DFT results

r2SCAN on HSE06 geometries gives the complex formed by gallium-site calcium and gallium-site zinc in beta-Ga2O3 (space group C2/m) (charge -1, spin 1/2, on the Ga site with 4 O at a mean 1.84 Å and the Ga site with 6 O at a mean 2.00 Å, about C1 symmetry, nucleus: Ca with 6 O at 2.18 to 2.32 Å, part of the defect, 2.24 Å from the atom with the most spin) (remark: the isotropic part lacks core polarization) an A_iso(⁴³Ca) of 3.25 MHz and an anisotropic ⁴³Ca hyperfine constant b (A∥ = a + 2b) of -0.12 MHz.